Computed values

## hexagonal Ti3Si3N8 [#174]
DFT-PBE results
theoretical maximum gap around the Fermi energy: 2.014 eV
theoretical HOMO-LUMO gap: 2.014 eV

## tetragonal CoPt3Ni2 [#123]
PET-OMat-S (machine-learned potential) results
Hill shear modulus: 88.73 GPa
VRH Young's modulus: 231.1 GPa
stiffness matrix element C11: 349.1 GPa
stiffness matrix element C12: 106.2 GPa
stiffness matrix element C13: 149.6 GPa
stiffness matrix element C33: 253.2 GPa

## ordered Mg0.5Zn0.5O, (001)-oriented film, ≈11 Å thick, Zn → Mn substitution at the outermost Zn sites
DFT-PBE results
magnetization M: 0.49 μ_B/atom

## h-GaTe, 2D slab, 1-layer-thick film
PBE+D3(BJ) results
mean NN distance: 2.565 angstrom
thickness d from the bottommost to the topmost atom: 5.022 angstrom
lattice parameter a: 4.073 angstrom

## (010)-oriented orthorhombic V2NbTa2C5 surface [#71], 8.8 Å thick film
DFT-PBE results
mean NN distance: 2.084 angstrom
geometric slab thickness excluding atomic radii: 6.745 angstrom
minimum distance between any two atoms: 1.978 angstrom

## AuAgZn2 [Fm-3m], (110) surface, 8.8 Å film
DFT-PBEsol results
vacuum work function: 4.83 eV

## orthorhombic TiTaAl6 [#65], aluminum-site indium (site 3 of 3), 1/24 substitution
DFT-r2SCAN results
ΔE_sub: 1.07 eV

## Au, (111)-oriented film, approximately 7 Å thick
DFT-PBEsol results
vacuum work function: 5.26 eV

## Zr2CSn MAX phase, zirconium-site scandium, 25% Sc-doped
DFT-PBEsol results
density of states within about 0.4 eV of the Fermi energy: 0.367 states/eV per atom

## trigonal Ti3Ta3Al2C4 [#164], tantalum-site molybdenum (6-fold site), 1/12 substitution
DFT-PBEsol results
density of states within about 0.4 eV of the Fermi energy: 0.302 states/eV per atom

## (100)-oriented tetragonal GaSn surface [#119], 13.9 Å thick film
DFT-PBE results
mean NN distance: 2.879 angstrom
geometric slab thickness excluding atomic radii: 11.40 angstrom
minimum distance between any two atoms: 2.838 angstrom

## rhombohedral ScInO3 [#161]
SevenNet-l3i5 (machine-learned potential) results
enthalpy of formation: -2.52 eV per atom

## trigonal TiPtSe4 [#164], titanium-site tantalum, 1/4 substitution
PBE+D3(BJ) results
density of states within about 0.4 eV of the Fermi energy: 0.348 states/eV per atom

## (001)-oriented orthorhombic Ir2Co3 surface [#71], 6.5 Å thick film
DFT-PBE results
vacuum work function: 4.93 eV

## (11-20)-oriented trigonal Al2NP surface [#156], 5.2 Å thick film
DFT-HSE06 results
electron affinity (EA): 3.63 eV

## rhombohedral MgPbSSe [#160]
DFT-PBE results
enthalpy of formation: -0.89 eV per atom

## hexagonal Na2Sr2CS [#174], neutral sodium vacancy (6-fold site), supercell of 36 atoms
DFT-PBEsol results
mean outward displacement of first-shell atoms from the defect site: 0.014 angstrom
largest displacement of a host atom: 0.303 angstrom

## Cu3Pt [Pm-3m]
DFT-PBEsol results
V/N: 12.3 Å³ per atom

## GaAl5Sb4As2 [Pm]
DFT-r2SCAN results
V/N: 27.1 Å³ per atom

## MgI2, magnesium-site copper in a sheet, 1/12 substitution
HSE06+D3(BJ) results
electron affinity (EA): 5.79 eV

## trigonal CoCuSn2 [#164]
PET-OMat-S (machine-learned potential) results
enthalpy of formation: -0.03 eV per atom

## (001)-oriented monoclinic Ni3Al4 surface [#12], 4.6 Å thick film
DFT-PBE results
surface formation energy: 1.28 J/m2

## GaScO3 [Cm]
PBE0+D3(BJ)-ATM results
theoretical maximum gap around the Fermi energy: 5.216 eV
theoretical HOMO-LUMO gap: 5.216 eV

## BN [Fmm2], sheet, 1 layer
DFT-r2SCAN results
valence band maximum below the vacuum level: 6.05 eV